First-principles data

When Rb2SiO3 (space group Cmcm) is calculated with r²SCAN, the net magnetic moment μ is 0.0 Bohr magnetons per atom.
We ran r2SCAN+rVV10 on Mg2CdAs2 (space group P-3m1) and found that its net magnetic moment μ is 0.0 Bohr magnetons per atom.
When tetragonal BaPt$_2$Al$_2$ (space group P4/nmm) is calculated with r2SCAN+rVV10, the net magnetic moment μ is 0.0 Bohr magnetons per atom.
We ran vdW-DF3-opt2 on orthorhombic LuTeCl (space group Pmmn) and found that its net magnetic moment μ is 0.0 Bohr magnetons per atom.
When rhombohedral RbSnF$_3$ (space group R3c) is calculated with r²SCAN, the net magnetic moment μ is 0.0 Bohr magnetons per atom.
We ran PBE0 on orthorhombic RbLuF$_4$ (space group Cmcm) and found that its net magnetic moment μ is 0.0 Bohr magnetons per atom.
When Mo2Os7C (space group P-6m2) is calculated with r²SCAN, the net magnetic moment μ is 0.0 Bohr magnetons per atom.
We ran PBE on tetragonal Y$_3$H$_4$O$_2$ (space group I4/mmm) and found that its net magnetic moment μ is 0.0 Bohr magnetons per atom.
When rhombohedral SrPbS$_2$ (space group R$\bar{3}$m) is calculated with r²SCAN, the net magnetic moment μ is 0.0 Bohr magnetons per atom.
We ran r²SCAN on monoclinic Rb$_2$BeSiO$_4$ (space group C2) and found that its net magnetic moment μ is 0.0 Bohr magnetons per atom.
When tetragonal NaSrHg$_2$ (space group P4/mmm) is calculated with r²SCAN, the net magnetic moment μ is 0.0 Bohr magnetons per atom.
When hexagonal YGe$_2$Br$_6$F (space group P$\bar{6}$m2) is calculated with r2SCAN+rVV10, the net magnetic moment μ is 0.0 Bohr magnetons per atom.
We ran r²SCAN on BaNiSn2Sb (space group I4mm) and found that its net magnetic moment μ is 0.0 Bohr magnetons per atom.
When monoclinic Al(NH$_3$)$_2$Br$_3$ (space group C2/m) is calculated with HSE06+D3, the net magnetic moment μ is 0.0 Bohr magnetons per atom.
We ran r2SCAN+rVV10 on cubic CoCuSi$_2$ (space group Fm$\bar{3}$m) and found that its net magnetic moment μ is 0.0 Bohr magnetons per atom.
When SrBi3 (space group Pm-3m) is calculated with r²SCAN, the net magnetic moment μ is 0.0 Bohr magnetons per atom.
When Ti$_2$AlC MAX phase (space group P6$_3$/mmc) is calculated with PBEsol, the net magnetic moment μ is 0.0 Bohr magnetons per atom.
We ran r²SCAN on Lu2ZrF10 (space group Pmma) and found that its net magnetic moment μ is 0.0 Bohr magnetons per atom.
We ran r2SCAN+rVV10 on trigonal Pb$_3$Zr$_2$N$_2$S$_2$ (space group P3m1) and found that its net magnetic moment μ is 0.0 Bohr magnetons per atom.
We ran r2SCAN+rVV10 on monoclinic LiBeSnF$_7$ (space group P2$_1$/c) and found that its net magnetic moment μ is 0.0 Bohr magnetons per atom.
We ran r²SCAN on tetragonal NaCaCu$_2$N$_2$ (space group P$\bar{4}$m2) (remark: the magnetic order is undecided) and found that its net magnetic moment μ is 0.2 Bohr magnetons per atom.
We ran r2SCAN+rVV10 on tetragonal copper tungsten selenide (space group P$\bar{4}$2m) and found that its net magnetic moment μ is 0.0 Bohr magnetons per atom.
We ran r2SCAN+rVV10 on CrPSe3 (space group C2/m) and found that its net magnetic moment μ is 0.7 Bohr magnetons per atom.
When monoclinic Ba$_6$P$_2$NCl$_3$ (space group C2/m) is calculated with r²SCAN, the net magnetic moment μ is 0.0 Bohr magnetons per atom.